Within r2SCAN meta-GGA, an O atom (bonded to 1 Ga and 3 Zn; 3.43 Å from the defect) at interstitial H (charge -1; as H on metal; nearest metals Zn at 1.7 Å, In at 1.9 Å, Zn at 2.6 Å, Zn at 3.4 Å and Ga at 3.4 Å) in amorphous InGaZnO4 (a-InGaZnO4) (remark: not checked against measurements; a learned potential made the glass; usually not the lowest form at this charge; without the cell's charged background, about 0.2 eV higher per unit of positive charge; with the core hole its sign may differ) is found to have an O 1s XPS binding energy shift (initial-state approximation) referenced to the mean of all O sites in the defect-free film of 0.23 eV and a change in the atom's initial-state O 1s binding energy on introducing the defect of 0.17 eV.
AlMe3 adsorbed on α-cristobalite SiO2(101) with 4.9 single silanols per nm² (0.61 intact molecules per nm²) was studied in HSE06-D3//r2SCAN+rVV10 (remark: the same calculation in r2SCAN+rVV10 missed its lab check; counts from the monomer, though the vapour can be largely dimers), where its ΔE_ads (negative means binding) equals -1.16 eV.
the reaction [CH3][N]1[Si]2[N]([CH3])[C]12[CH3]* → cyclo[C(CH3)N(CH3)SiN(CH3)]* on Ru(10-11) was studied in rev-vdW-DF2 (remark: the barrier may be far too high, as the path may not begin at the reactant's lowest pose; further bonds break past the saddle), where its Si-C bond length in the transition state (breaking bond) equals 2.52 Å, its TS imaginary mode frequency with a frozen slab (absolute value) equals 142 cm-1, its net charge on the adsorbate at the saddle point (Bader partitioning) equals 0.11 e and its ZPVE correction to the forward barrier height equals -0.03 eV.
Within DFT (PBEsol), Ir_6 adsorbed on pristine β-Mo2N(001) (not reacted with the substrate) (remark: the same calculation in r2SCAN+rVV10 missed its lab check; rests on an intact structure that is metastable against reacting with the surface; the flat form isn't level) is found to have an energy of the heaped or upright form less the flat-lying form of 0.36 eV.